Calculated properties

2H-stannic sulfide (space group P-3m1, #164), strained +1.5% in shear between [11-20] and [0001] | PBE+D3(BJ) | total energy per atom referenced to zero strain 0.178 meV atom⁻¹ | τ 0.165 GPa
C15 TaV2 (space group Fd-3m), -1.5% uniaxial strain along [001] | PET-MAD-S 1.6 (machine-learned potential) | total energy per atom referenced to zero strain 2.590 meV atom⁻¹ | uniaxial tensile stress (negative in compression) -3.620 GPa
CdAs2O6 (space group P-31m), -0.75% biaxial strain in the (0001) plane | LDA | total energy per atom referenced to zero strain 1.625 meV atom⁻¹ | ⟨σ∥⟩ (tension positive) -3.142 GPa
AlInAsSb (space group Pmm2, #25), +1% equibiaxial strain in (001), other strain components zero | PBE | total energy per atom referenced to zero strain 1.643 meV atom⁻¹ | ⟨σ∥⟩ (tension positive) 1.070 GPa
cubic perovskite strontium titanium oxide, uniaxially strained by +1% along [001] | PBE | total energy per atom referenced to zero strain 0.908 meV atom⁻¹ | uniaxial tensile stress (negative in compression) 2.524 GPa
wurtzite magnesium telluride, biaxially strained by -1.2% in the (0001) plane | r2SCAN+D3(BJ) | total energy per atom referenced to zero strain 2.106 meV atom⁻¹ | ⟨σ∥⟩ (tension positive) -0.837 GPa
alpha-quartz silicon(IV) oxide (space group P3221, #154), biaxially strained by -1.5% in the (11-20) plane | non-SCC DFTB (tight binding) | total energy per atom referenced to zero strain 1.312 meV atom⁻¹ | ⟨σ∥⟩ (tension positive) -1.145 GPa
WSSe, 2D sheet, +2% in-plane biaxial strain | PBEsol | total energy per atom referenced to zero strain 11.73 meV atom⁻¹ | avg. in-plane σ2D (tension > 0) 3.114 N/m
cubic perovskite lead metagermanate, uniaxially strained by -2% along [001] | SCAN | total energy per atom referenced to zero strain 3.747 meV atom⁻¹ | uniaxial tensile stress (negative in compression) -5.269 GPa
Fe2CuSr3O6 (space group P4/mmm, #123), uniaxially strained by +1.5% along [100] | MACE-MPA-0 (machine-learned potential) | total energy per atom referenced to zero strain 1.362 meV atom⁻¹ | uniaxial tensile stress (negative in compression) 2.025 GPa
SnGe7Si4 (space group P3m1, #156), biaxially strained by +2% in the (0001) plane | GFN1-xTB (tight binding) | total energy per atom referenced to zero strain 7.866 meV atom⁻¹ | ⟨σ∥⟩ (tension positive) 2.560 GPa
defect chalcopyrite HgGa2Se4 (space group I-4), -0.75% uniaxial strain along [001] | CHGNet 0.3.0+D3(BJ) (machine-learned potential) | total energy per atom referenced to zero strain 0.113 meV atom⁻¹ | uniaxial tensile stress (negative in compression) -0.182 GPa
MoSnCu6S8 (space group Pm, #6), biaxially strained by +0.5% in the (001) plane | PET-MAD-S 1.6 (machine-learned potential) | total energy per atom referenced to zero strain 0.349 meV atom⁻¹ | ⟨σ∥⟩ (tension positive) 0.590 GPa
ordered Sn0.5Si0.5O2 (space group Cmmm, #65), biaxially strained by -1.5% in the (001) plane | rev-vdW-DF2 | total energy per atom referenced to zero strain 5.710 meV atom⁻¹ | ⟨σ∥⟩ (tension positive) -6.087 GPa
ordered Mg0.75Zn0.25S (space group Pm-3m, #221), -2.25% equibiaxial strain in (001), other strain components zero | RPBE | total energy per atom referenced to zero strain 10.95 meV atom⁻¹ | ⟨σ∥⟩ (tension positive) -4.467 GPa
Co6WTa (space group P4/mmm, #123), under uniaxial strain of -3.6% in the [110] direction, other dimensions fixed | EAM (force field) | total energy per atom referenced to zero strain 17.91 meV atom⁻¹ | uniaxial tensile stress (negative in compression) -13.70 GPa